First-principles data

Crystal  Symmetry  Case  Method  Remark  Result
gas-phase dissociative electron attachment e⁻ + MgCp(SH) → MgCp⁻ + SH  -  -  r2SCAN-D4//ωB97X-D3(BJ)  not checked against measurements  thermochemical onset at 0 K 2.80 eV
RhSi  Pnma  Co atom occupying a Si lattice site (Co(Si))  PBEsol + defect scattering theory  not checked against measurements; only the initial slope, as a whole at.% may add far less  average residual resistivity per at.% over crystal directions, dilute limit 165 μΩ cm per at.%
regular Si-O bond near the a-SiO2/a-InGaZnO4 interface  -  0.1 Å into the amorphous InGaZnO4 from interface 2, total charge 0, reaction: Si-O + H2 → Si-H + H-O  HISS  one path at one site in one model; an end point may not be fully relaxed; more than one step, with one saddle converged; the path dips below its start; not checked against measurements  forward activation energy 1.84 eV
antipolar orthorhombic (Pbca) HfO2 with Si on 6.25% of the cation sites, with the dopants filling adjacent cation planes in turn, normal to the polar phase's c axis  -  supercell of Hf30Si2O64, σij = 0 for all components  DFT (PBEsol)  not checked against measurements  shortest edge length of the pseudo-cubic unit cell 4.986 Å; length of the middle pseudocubic axis 5.042 Å; longest pseudocubic lattice constant 5.232 Å
gas-phase adduct of CuI with HCl preceding oxidative addition to form CuHClI  -  spin multiplicity 1  ωB97X-D3(BJ)  -  Cl-H internuclear distance for the bond broken in going from reactants to products 1.29 Å; Mayer bond order for the chlorine–hydrogen bond that undergoes cleavage in the reaction 0.95; d(Cu–Cl) for the bond formed by the reaction 2.26 Å; Mayer bond index of the Cu-Cl bond that the reaction creates 0.45; d(Cu–H) for the bond formed by the reaction 2.76 Å; Mayer bond index of the Cu-H bond that the reaction creates 0.00
aqueous SiF3-OSiH3 + H3PO4 + H3O⁺ reaction (Si–O cleavage, SiO2 cluster model)  -  3 more waters included explicitly, 1 mol dm⁻³ etchant with its components already associated, proceeds associatively  ωB97M-V/SMD//B3LYP-D4  this method missed its lab check; rough, as its top isn't a saddle  Δ‡G at 25 °C (greatest increase from the reactants or any preceding local minimum) 51.5 kJ/mol; decadic logarithm of the Eyring–Polanyi rate per bond in s⁻¹ at 25 °C with the pre-formed etchant complex at 1 mol dm⁻³ 3.8
hydroxylated monoclinic-phase HfO2 (-111), OH site density 2.3 per nm² terminal plus 2.3 per nm² bridging  -  reaction O-H* + SiMe3(OEt) → O-SiMe3* + EtOH (first ligand exchange), A = 1.31 nm² per surface cell  RPBE//r2SCAN+rVV10  not checked against measurements; other bonds change too  E(separated products) − E(separated reactants) 0.39 eV; reaction energy to the adsorbed product state, referenced to the separated reactants, before desorption 0.77 eV; desorption energy of the gas-phase product -0.38 eV
amorphous oxide of In and Ga in the atomic ratio 1:5  -  O atom (bonded to 3 Ga; 2.67 Å from the defect) at an O vacancy holding one H (charge +1; as H on metal; the missing O was bonded to 3 Ga; nearest metals Ga at 2.0 Å, Ga at 2.2 Å, Ga at 2.7 Å, Ga at 3.0 Å and Ga at 3.3 Å)  r2SCAN meta-GGA  such values missed their lab check; a learned potential made the glass; includes a lasting rearrangement of the glass  C_Q (e²qQ/h) of ¹⁷O 4.92 MHz; η (EFG) 0.58
rearranged form of amorphous Si3N4 with NH2 and NH  -  one impact of a neutral 15 eV Ar atom, incident along the normal, on a line that passes 1.12 Å from N 4.2 Å below the top and 0.41 Å from Si 5.2 Å below the top, slab at 0 K  r2SCAN molecular dynamics  the total energy wasn't well conserved; one trajectory, not a mean; a learned potential made the glass  maximum recoil energy Er,max of Si slab atoms 0.46 eV; maximum recoil energy Er,max of N slab atoms 2.84 eV; maximum recoil energy Er,max of H slab atoms 0.26 eV
polar o-phase of Hf0.5Zr0.5O2 (space group Pca2_1) doped with Mo at 12.5% of cation sites and charge-balanced by vacancies on 6.25% of cation sites  -  cell and ions relaxed to zero stress, single Zr14Hf12Mo4O64 SQS cell, single-domain state, 1 along the long axis, 3 along P measured from the fluorite phase  DFT-LDA  not checked against measurements; functionals disagree widely  piezoelectric constant e33 -2.48 C m⁻²
pyridine adsorbed on amorphous Al2O3 with 7.2 OH per nm²  -  undissociated, 0.90 molecules/nm²  RPA@PBEsol//r2SCAN+rVV10  not checked against measurements; one small patch, and a learned potential made the glass; the surface is metastable, as it has a lower form  energy of adsorption, negative when adsorption is favorable -1.28 eV
isolated neutral C–La atom pair  -  lowest unrestricted SCF solution located  scalar-relativistic Hartree-Fock  unlike r2SCAN's  twice the total spin projection (2S_z) at 0.15 Å 1; twice the total spin projection (2S_z) at 0.2 Å 1; twice the total spin projection (2S_z) at 0.25 Å 1